* hydroxylated monoclinic HfO2 (-111) facet with 2.3 terminal OH and 2.3 μ-OH groups per nm², surface Hf atom (bonded to 6 O; 1.9 Å below the surface's top heavy atom; one of 6 alike): r2SCAN ΔSCF on r2SCAN+rVV10 geometries (remark: its lab check passed, but had no case like this; less sure for a transition metal in a compound) Hf 4f7/2 chemical shift referenced to the substrate's own Hf 4f7/2 line 0.19 eV, initial-state contribution to the Hf 4f7/2 core-level shift relative to the substrate peak 0.09 eV, final-state term of ΔE_B(Hf 4f7/2) relative to the substrate peak 0.10 eV
* hydroxylated α-cristobalite SiO2(101) (single silanols, 4.9 OH/nm²), Hf atom (in ClH2HfO2; bonded to 2 O and Cl, and to 2 O of the surface) of the adsorbed product of the step O-HfCl2(OH)* + H2O → O-HfCl(OH)2* + HCl (earlier: HfCl4 binds at O-H and loses Cl as HCl, then H2O replaces the grafted group's Cl with OH, releasing HCl), coverage 0.61 per nm²: HSE06 ΔSCF on r2SCAN+rVV10 geometries (remark: not checked against measurements; the product may have lower forms; less sure for a transition metal in a compound) E_B(Hf 4f7/2) − E_B(Hf 4f7/2 of Hf bonded to 4 Cl in gas-phase HfCl4) -1.14 eV